First-principles data

gas-phase dissociative electron attachment e⁻ + ZnMe(OH) → ZnMe + OH⁻ by r²SCAN-D4//ωB97X-D3(BJ) (remark: not checked against measurements) → thermodynamic threshold energy at 0 K 2.65 eV
zinc-blende GaAs (space group F-43m), substitutional B impurity at the Ga site paired with interstitial H, most stable geometry for each charge state by HSE → minimum principal component of the elastic dipole tensor for q = 0 (positive = expansive) -7.1 eV, median of the three elastic dipole tensor eigenvalues for the defect with charge 0 (positive when the crystal tends to expand) -7.1 eV, largest principal value of the elastic dipole tensor in charge state 0 (positive for lattice expansion) 4.9 eV
hexagonal Ge (space group P6<sub>3</sub>/mmc), Zr_Ge at the (0001) I3 (T2) stacking fault, defect charge 0, its bulk site taken as zero by HSE06 on r²SCAN geometries (VASP) (remark: not checked against measurements; a lower structure may be missing) → E<sub>site</sub> at d = 1.2 Å from the fault center (hexagonal layer) 0.337 eV, site energy at 2.1 Å from the fault center (cubic stacking) 0.000 eV, site energy at 4.5 Å from the fault center (cubic stacking) -0.005 eV
amorphous In-Ga-O with In:Ga = 2:1, Ga atom (bonded to 5 O at 1.80 to 2.07 Å), quenched structure 1, no defects by r²SCAN (remark: such values missed their lab check; a learned potential made the glass) → ⁷¹Ga NMR quadrupolar coupling parameter C_Q -16.1 MHz, η (EFG) 0.26
Hf(NMe2)4 adsorbed on chlorinated rutile TiO2(110), with 2.6 terminal Cl and 2.6 bridging Cl per nm², molecular adsorption, coverage 0.87 nm⁻² by rev-vdW-DF2//r²SCAN+rVV10 (remark: not checked against measurements; partly dissociated, with a bond stretched by over 18%; the gap nearly closes, so it's sensitive to the cell and method; depends on the slab's thickness; at best metastable, as a reacted form is lower in r2SCAN+rVV10) → adsorption energy, defined as E(adsorbate/surface) − E(surface) − E(free adsorbate) -1.09 eV
cubic AuAl<sub>2</sub> (space group Fm-3m), interstitial N (N<sub>i</sub>) diffusion, P_NH<sub>3</sub> = P_H<sub>2</sub> = 1 bar, hypothetical dilute solution with compound formation suppressed by PBEsol + harmonic transition-state theory on rescaled r²SCAN geometries and vibrations (remark: not checked against measurements) → log10 permeability in atoms/(m·s) at 100 °C -10.4, log10 permeability in atoms/(m·s) at 400 °C 4.9, log10 permeability in atoms/(m·s) at 800 °C 12.3
amorphous Ga-Zn-O with Ga:Zn = 1:5, O atom (bonded to 1 Ga and 3 Zn; 3.38 Å from the defect) at an O vacancy (charge +2; the missing O was bonded to 1 Ga and 2 Zn; nearest metals Zn at 2.3 Å, Zn at 2.6 Å, Zn at 2.7 Å, Zn at 2.7 Å and Ga at 3.1 Å) by HSE06 on r²SCAN geometries (remark: such values missed their lab check; a learned potential made the glass; includes a lasting rearrangement of the glass) → ¹⁷O C_Q -3.44 MHz
amorphous In-Zn-O with In:Zn = 1:5, O atom (bonded to 4 Zn; 3.50 Å from the defect) at an O vacancy (charge 0; the missing O was bonded to 1 In and 3 Zn; nearest metals Zn at 1.6 Å, Zn at 1.7 Å, In at 2.2 Å, Zn at 2.6 Å and Zn at 3.1 Å) by r²SCAN (remark: not checked against measurements; a learned potential made the glass; with the core hole its sign may differ) → O 1s binding energy shift in the initial-state approximation, relative to the O mean in the pristine film 0.69 eV, initial-state O 1s core-level shift (CLS) from the same atom's binding energy in the pristine structure 0.31 eV
second transition state in the aqueous oxidation of the Si-Si bond of Si(GeH3)2(OH)-SiH3 (a cluster model of SiGe) by HO2⁻, 3 further explicit waters, etchant at 1 mol/L, multistep oxidation; at this point: Si-O forms, Si-Si breaks, O-O breaks and 2 H transfers by B3LYP-D4/C-PCM → silicon–silicon separation along the bond to the leaving group 2.428 Å, magnitude of the unstable-mode frequency 459 cm⁻¹
AlN (wurtzite), Gd content 8.33% of cation sites, (0001) layer under equibiaxial strain of +1%, one Al<sub>44</sub>Gd<sub>4</sub>N<sub>48</sub> special quasi-random cell, domain-wall-free polarity inversion through the h-BN-like layered structure by r²SCAN (remark: the same calculation in r2SCAN+rVV10 missed its lab check; real films switch at far lower fields) → homogeneous-switching coercive field from the path's steepest slope, forward 31.7 MV/cm, intrinsic coercive field for backward switching, from the steepest slope of the energy path 31.6 MV/cm
surface reaction TiF<sub>4</sub>_ads + Al_ads → TiF<sub>3</sub>_ads + AlF_ads on Al-terminated Al<sub>3</sub>Ti(110) by harmonic transition-state theory on RPBE//rev-vdW-DF2 (remark: the saddle is only one stage's, and another may be higher; DFT didn't follow the whole path) → base-10 logarithm of the per-site forward rate constant in s⁻¹ at 200 °C and unit coverages 3.7, base-10 logarithm of the per-site forward rate constant in s⁻¹ at 300 °C and unit coverages 5.4, base-10 logarithm of the per-site forward rate constant in s⁻¹ at 400 °C and unit coverages 6.5, log10 of the reverse rate constant in s⁻¹ at 300 °C, per site at unit coverages 7.5
SiHF<sub>3</sub>(a) → SiF<sub>3</sub>(a) + H(a) on NiSi(111)-Ni/Si by optB88-vdW//rev-vdW-DF2 (remark: not checked against measurements) → reaction energy with each species adsorbed separately -1.11 eV
bixbyite In<sub>2</sub>O<sub>3</sub> (space group Ia-3), substitutional Tc impurity at the In site, most stable geometry for each charge state by r²SCAN (remark: the supercell may bias an open shell's anisotropy; not checked against measurements) → lowest eigenvalue of the elastic dipole tensor in charge state +2, with the Fermi level at the VBM (positive for lattice expansion) -4.0 eV, intermediate principal value of the elastic dipole tensor (positive = expansive) for charge state +2, Fermi level at the VBM -3.5 eV, highest principal component of the elastic dipole tensor, P<sub>max</sub> (charge state +2, Fermi level at the valence band maximum, positive for expansion of the host) -3.1 eV
the gas-phase ion-pair formation e⁻ + Ga(NMe2) → Ga⁺ + NMe2⁻ + e⁻ by B2GP-PLYP-D3(BJ)//ωB97X-D3(BJ) (remark: not checked against measurements) → thermodynamic threshold energy at 0 K 8.68 eV
stepped Cu(100) surface with a single Al adatom at a close-packed step by RPBE (remark: the same calculation in r2SCAN+rVV10 missed its lab check on barriers) → E<sub>d</sub> on the upper terrace (hop mechanism) 0.492 eV, migration barrier along the step bottom, by hopping 0.314 eV, descent saddle-point energy for the hop mechanism, relative to the upper-edge adsorption site 0.669 eV, ΔE<sub>ES</sub> for the hopping mechanism, E<sub>TS</sub>(descent) − E<sub>TS</sub>(terrace) 0.231 eV, step-edge exchange barrier for downward transport, referenced to the adatom at the upper edge 0.293 eV, ESB for descent by exchange (descent transition state relative to terrace transition state) -0.145 eV
monoclinic HfZrO<sub>4</sub> (space group Pc), missing O atom paired with interstitial H, polar orthorhombic phase, Hf and Zr in alternate (001) planes, charge -2, at a 3-fold site of O, C1 symmetry, local vibrational mode: the highest of 2 by HSE06 at r²SCAN's lattice → ν<sub>harm</sub> 1573 cm⁻¹
the gas-phase reaction MgCpBr → MgCp + Br by PBE0-D3(BJ) → initial-state Mg-Br bond length for the ligand that is lost 2.336 Å, Σ(Wiberg-Mayer bond orders) to the leaving ligand 0.47, relaxed force constant of the bond that breaks 163 N/m, net Bader charge on the leaving group in the reactant -0.85 e, electronic dissociation energy with fragments kept at their geometries in the reactant 425 kJ/mol
the aqueous cleavage of the Si-N bond of Si(NHSiH3)2(OH)-NHSiH3 (a cluster model of silicon nitride) by water (helped by H2SO4), 3 further explicit waters, etchant at 1 mol/L, its parts already together, associative path by PBE0-D3(BJ)/SMD//B3LYP-D4 (remark: this method missed its lab check; the change with temperature is unreliable; ωB97M-V's Si-N barriers are far below those from measured etch rates) → log₁₀(k<sub>TST</sub>/s⁻¹) per bond (80 °C, [preassociated etchant] = 1 M) 5.8, log₁₀(k<sub>TST</sub>/s⁻¹) per bond (160 °C, [preassociated etchant] = 1 M) 5.3
amorphous In-Ga-Zn oxide (In:Ga:Zn = 1:4:1), O atom (bonded to 3 Ga; 2.94 Å from the defect) at an O vacancy (charge +2; the missing O was bonded to 1 In and 2 Ga; nearest metals In at 2.2 Å, Ga at 2.7 Å, Ga at 2.8 Å, In at 3.3 Å and Ga at 3.5 Å) by HSE06 on r²SCAN geometries (remark: such values missed their lab check; a learned potential made the glass) → ¹⁷O C_Q 6.06 MHz
CoCl<sub>2</sub>(10-14), reaction Co(THF)2* + 2 Cl* → Co vacancy + CoCl2(THF)2(g) at a top Co atom (originally bonded to 5 Cl), surface unit cell of 1.49 nm² by RPBE//r²SCAN+rVV10 (remark: not checked against measurements) → desorption energy of the volatile etch product -0.50 eV
orthorhombic TiCuSi (space group Pnma), r2SCAN-optimized geometry with lattice parameters b < a < c by r²SCAN + Boltzmann transport with a constant relaxation time (remark: this method missed its lab check on Hall coefficients for a constant mean free path) → 295 K ordinary Hall coeff. (low field, B along a, − for electrons, + for holes) 0.712 ×10⁻¹⁰ m³/C, initial slope dρ_H/dB of the ordinary Hall resistivity for B ∥ b at 295 K (negative if electron-like) 5.46 ×10⁻¹⁰ m³/C, low-field ordinary Hall coeff. (295 K, B ∥ c, n-type negative) 2.86 ×10⁻¹⁰ m³/C, orientationally averaged weak-field ordinary Hall coefficient at 295 K 3.01 ×10⁻¹⁰ m³/C
a free-standing (101) film of 8 cation layers cut from polar orthorhombic (Pca21) ZrO2, polar axis c, 1×2 cell, with 3 × (OH⁻ added on the positive face and H⁺ added on the negative face) per 74 Å² cell by r²SCAN+rVV10 (remark: not checked against measurements) → effective coordination number (ECN) in cation layer 7, counting from the positively polarised face 6.4, effective coordination number (ECN) in cation layer 8, counting from the positively polarised face 5.1
t-phase ZrO<sub>2</sub> (space group P42/nmc) with 3.12 cation% Zn and 3.12 cation% Mo, σ = 0, single SQS configuration, Zr<sub>30</sub>ZnMoO<sub>64</sub> by GGA-PBEsol (remark: the same calculation in r2SCAN+rVV10 missed its lab check) → mean strain-clamped static permittivity, electronic plus ionic 48.6, lowest eigenvalue of the clamped static dielectric tensor 21.0, intermediate principal component of the static permittivity tensor (clamped) 60.6, largest principal static ε<sub>r</sub> at constant strain 64.2
CH<sub>3</sub>C(C)CH<sub>2</sub>(a) → CH<sub>3</sub>C(C)CH(a) + H(a) on NiAl(110)-Al/Ni by optB88-vdW//rev-vdW-DF2 (remark: not checked against measurements) → reaction energy with each species adsorbed separately 0.19 eV
β-Si<sub>3</sub>N<sub>4</sub>, substitutional Mg impurity at the Si site, charge -2, Cs symmetry, local vibrational mode: the 2nd highest of 3, mostly of atoms other than the defect's Mg by HSE06 at r²SCAN's lattice → ν<sub>harm</sub> 1204 cm⁻¹
the gas-phase reaction GeCl3(NHiPr) → GeCl3(NH2) + propene by CCSD(T)//PBE0-D3(BJ) (remark: not checked against measurements) → enthalpy change of the reaction at 298 K 70.9 kJ/mol
zinc- and titanium-codoped wurtzite AlN, with 8.33% and 8.33% of cation sites occupied, respectively, (0001) thin film under -2% biaxial strain, one quasirandom Al<sub>40</sub>Zn<sub>4</sub>Ti<sub>4</sub>N<sub>48</sub> supercell by DFT-LDA (remark: the same calculation in r2SCAN+rVV10 missed its lab check) → ε<sub>∞</sub>,⊥ 5.01, electronic dielectric constant along [0001] 5.51
tetragonal (P4mm) PbTiO<sub>3</sub>(001) sandwiched between short-circuited Pt(001) electrodes, 17 cation planes thick, ending in PbO, fcc Pt strained to fit the film, abrupt single-domain model by PBEsol on r²SCAN+rVV10 geometries (remark: the same calculation in HSE06 missed its lab check) → electron Schottky barrier height with polarization pointing away from the interface 1.09 eV, electron barrier height for polarization directed toward the interface 0.72 eV, hole Schottky barrier height with polarization pointing away from the interface 0.60 eV, p-type SBH (polarization into the interface) 0.97 eV
Al- and W-codoped o-Hf<sub>0.5</sub>Zr<sub>0.5</sub>O<sub>2</sub> (Pca2₁), Al at 6.25% and W at 3.12% of the cation sublattice, σ = 0, single SQS configuration, Zr<sub>15</sub>Hf<sub>14</sub>Al<sub>2</sub>WO<sub>64</sub> by HSE → mean strain-clamped static permittivity, electronic plus ionic 25.7, ε<sub>aa</sub>(0) at fixed strain, a being the long axis 19.6, b-axis static k value at fixed strain 28.2, static k value along the polar c axis at fixed strain 29.2
bare (001) surface of monoclinic HfO<sub>2</sub>, surface Hf atom (bonded to 5 O, and to N of the adsorbate; 0.8 Å below the adsorbate-free surface's top heavy atom) beside intact adsorbed aniline, at a coverage of 0.95/nm² by HSE06 ΔSCF on r²SCAN+rVV10 geometries (remark: its lab check passed, but had no case like this; the surface is metastable, as it has a lower form; its calibration, in a metal, may not carry over; less sure for a transition metal in a compound) → E<sub>B</sub>(Hf 4f7/2) (adsorbate-free surface E<sub>vac</sub> = 0, calibrated to one experimental line) 22.07 eV
gas-phase dissociative ionization e⁻ + ZrEtCl3 → ZrCl3⁺ + C2H5 + 2 e⁻ by CCSD(T)//ωB97X-D3(BJ) (remark: not checked against measurements) → thermodynamic threshold energy at 0 K 10.73 eV
2H-WS<sub>2</sub> (space group P6<sub>3</sub>/mmc), substitutional Cl impurity at the S site, 2H polytype, at the measured lattice, charge +1, atom: W with 5 S at 2.39 to 2.40 Å and 1 Cl at 2.47 Å, 2.5 Å from the defect by PBEsol ΔSCF on r²SCAN geometries (remark: such values missed their lab check, which had only other elements) → ΔE<sub>B</sub>(W 4f) relative to the perfect crystal 0.65 eV